formula	case	functional	remark	mean Z* of Sc [e]	mean Z* of Hf [e]	mean Z* of P [e]	mean Z* of O [e]
Sc/P co-doped tetragonal HfO2 (P42/nmc) with 3.12% Sc and 3.12% P on the cation sites	fully relaxed, single Hf30ScPO64 SQS	r²SCAN+rVV10	the cell is held, and may deform if free	3.98	5.25	4.09	-2.59